| Compound | Theory | Remark | Result |
|---|---|---|---|
| dissociation of adsorbed TiI4 into adsorbed TiI3 and I on the N/Ti-terminated TiN(100) surface | harmonic transition-state theory on RPBE//rev-vdW-DF2 | an adsorbed state has a lower form, perhaps behind a barrier; DFT didn't follow the whole path | log10 of the forward rate constant in s⁻¹ at 200 °C 10.0; log10 of the forward rate constant in s⁻¹ at 300 °C 10.3; log10 of the forward rate constant in s⁻¹ at 400 °C 10.6 |
| loss of one H atom from adsorbed SiH2F2 to the Mo(111) surface, leaving SiHF2* and H* | harmonic transition-state theory on r2SCAN+rVV10//rev-vdW-DF2 | the same calculation in rev-vdW-DF2 missed its lab check on barriers; it probably has a faster way to split | log10 of the forward rate constant in s⁻¹ at 200 °C 12.4; log10 of the forward rate constant in s⁻¹ at 300 °C 12.6; log10 of the forward rate constant in s⁻¹ at 400 °C 12.7; log10(k_rev/s⁻¹) at 300 °C, per site at unit coverages 0.5; log10 γ at 300 °C, γ = reaction probability per gas-surface collision 0.0 |